Calculated properties

Crystal & Symmetry & System & Functional & Remark & Hole conductivity effective mass (directional harmonic mean) [m0] \\
\hline
Li4VCO6 & C2 & - & PBEsol & doubtful & 8.096 \\
Cr2 Mo1 S8 W1 & P3m1 & - & r2SCAN+rVV10 & doubtful: the gap is so narrow that the bands may be inverted & 1.087 \\
As1 B2 Ga2 N3 & Pmm2 & under 6 GPa pressure & GLLB-SC & doubtful & 0.414 \\
Ba1 O6 Sn1 Zr2 & Amm2 & - & PBE & - & 3.247 \\
Li1 Na1 O4 Ta2 & P$\bar{3}$m1 & - & LDA & - & 0.675 \\
Ba2 O9 Sr1 Ti3 & Cmmm & (001) in-plane biaxial strain of +3% & PBE & - & 1.210 \\
Ge1 N4 Si2 & P2$_{1}$/m & - & PBEsol & - & 1.114 \\
ScZnAlO4 & R3m & +1.5% biaxial strain in the (0001) plane, other dimensions held & PBE & doubtful & 1.843 \\